elementary step CH3CCH* → CH3CC* + H* on the Al/Cu-terminated θ-CuAl2(101) surface / r2SCAN+rVV10//rev-vdW-DF2 (remark: not checked against measurements) / ΔrE for separately adsorbed species 0.60 eV
indium zinc oxide (amorphous, 1 In per 2 Zn), Zn atom (bonded to 4 O; to 3 O without the defect; 3.70 Å from the defect) at an O vacancy holding two H (charge +2; as one H on metal and a hydroxyl; the missing O was bonded to 2 In and 1 Zn; nearest metals Zn at 1.9 Å, In at 2.0 Å, In at 2.0 Å, In at 3.2 Å and Zn at 3.9 Å) / r2SCAN (remark: such values missed their lab check; a learned potential made the glass) / zinc-67 quadrupolar coupling C_Q 42.7 MHz / EFG tensor asymmetry 0.09
AlSb (F-43m) with O on 3.12% of the Sb sites (5.4×10²⁰ cm⁻³), periodic array of neutral dopants, at the undoped r2SCAN+rVV10 lattice, site symmetry 3m / r2SCAN (remark: not checked against measurements) / mean O nearest-neighbour bond length 2.314 Å / minimum nearest-neighbour distance of O 1.919 Å / length of the longest bond between oxygen and its nearest neighbours 3.498 Å / distance of O from the ideal lattice position 0.77 Å / magnetic moment per impurity atom 0.99 μB / ⟨dNN⟩ of the replaced atom in the pure host 2.667 Å
luzonite Ga3AlAs4 in P-43m, Rh on Ga's site, an ordered alloy, with the pure elements as reservoirs / HSE06 (remark: a hybrid suits this metal reservoir poorly; not checked against measurements) / formation energy in the -2 charge state with the Fermi level at the valence band maximum 4.16 eV
4H-SiC in P63mc, Ga on Si's site next to Sc on Si's site, in its lowest form at each charge / HSE06 (remark: the spin is unsure; not checked against measurements) / acceptor ionization energy (0/-1) 0.36 eV / linear pressure coefficient of ε(0/-1) − E_VBM 3 meV/GPa / rate of change with pressure of EC − ET for the (0/-1) level -1 meV/GPa
zincblende zinc monosulfide in F-43m, #216, lanthanum at the zinc position (La_Zn) / r2SCAN (remark: this charge state isn't settled) / shortest La–S bond length, q = 0 2.72 Å / displacement of La from the lattice site in charge state 0 0.14 Å
scandium trialuminide in Pm-3m, #221, L1_2 structure, at 8 GPa hydrostatic pressure, uniaxial tension along [111], other stresses relaxed, stress and strain measured from the pressurized state / r2SCAN / transverse strain perpendicular to the loading direction and to [1-10] at 15% tensile strain -1.5 % / transverse strain perpendicular to the loading direction and to [1-10] at 17.5% tensile strain -1.7 % / transverse strain perpendicular to the loading direction and to [1-10] at 20% tensile strain -1.8 % / transverse strain perpendicular to the loading direction and to [1-10] at 22.5% tensile strain -2.0 % / transverse strain perpendicular to the loading direction and to [1-10] at 25% tensile strain -2.1 % / transverse strain perpendicular to the loading direction and to [1-10] at 27.5% tensile strain -2.1 %
alpha-Al2O3 in R-3c, Mn on Al's site, net spin 4 μB at charge 0 and 5 μB at charge -1 / DD-r2SCAN (remark: such values missed their lab check) / ΔE_rel at q = 0, initial geometry q = -1 1.70 eV / Huang–Rhys factor S for relaxation in charge state 0 from the geometry of charge state -1 26 / effective phonon energy at charge 0, 0/-1 configuration coordinate 57 meV / ΔE_rel at q = -1, initial geometry q = 0 1.78 eV / Huang–Rhys factor S for relaxation in charge state -1 from the geometry of charge state 0 30 / effective phonon energy at charge -1, 0/-1 configuration coordinate 53 meV